Calculated properties

crystal; system; functional; remark; log10 of the uptake rate ratio, surface-oxidized Cu versus SiOCH, 150 °C; log10 of the uptake rate ratio, surface-oxidized Cu versus SiOCH, 250 °C; log10 of the uptake rate ratio, surface-oxidized Cu versus SiOCH, 350 °C
Cu2O(100) with 5.6 bridging OH per nm² (a model of copper's native oxide) versus methylated amorphous SiO2 (a model of SiOCH), with 2.8 Si-CH3 and 1.4 OH per nm²; "initial uptake of bis(ethylcyclopentadienyl)ruthenium after the inhibitor bis(dimethylamino)dimethylsilane (100 Pa; a full layer wherever it stays), precursor at 10 Pa"; transition-state theory on optB88-vdW//r2SCAN+rVV10 (no better than guessing on published processes); "r2SCAN+rVV10 missed its lab check on sticking probabilities; first steps on ideal surfaces, not a film's selectivity; one patch of a glass that a learned potential made; the slab may have a lower form; this approach missed its lab check on selectivity; uptake on SiOCH may be too high; uptake on oxidised Cu is rough"; 10.1; 7.6; 5.7